Computed values

We ran r2SCAN+D4 on K$_3$Ba [Fm$\bar{3}$m, #225] (remark: doubtful: it includes the strain energy of another functional's geometry) and found that its mixing enthalpy (reference states: K and Ba, both in space group Im$\bar{3}$m) is 134.9 meV atom⁻¹.